Simulation summary

According to r2SCAN with semicore states, an O atom (bonded to 2 In and 1 Zn at 1.85 to 2.09 Å) in a-InGaZnO<sub>4</sub> (defect-free, quenched sample 7) (remark: such values missed their lab check; a learned potential made the glass) has a quadrupole coupling C_Q of ¹⁷O of 3.61 MHz.